Calculated properties

Compound & Space group & Method & Volume [Å³/atom] \\
\hline
K$_{4}$PuF$_{10}$ & No. 12 & r²SCAN+U & 17 \\